O vacancy with 2 added H atoms near the amorphous Hf0.5Zr0.5O2/amorphous SiO2 interface, a-Hf0.5Zr0.5O2 side of interface 1, d = 1.2 Å / hybrid DFT (HSE06) (remark: one site in one model; a nearby site is lower; a lower state of another sort isn't counted; a lower structure may be missing; not checked against measurements) / binding energy relative to 2 separated H interstitials 4.5 Å deep in amorphous Hf0.5Zr0.5O2 (positive for binding), with the Fermi level at the a-Hf0.5Zr0.5O2 midgap -1.56 eV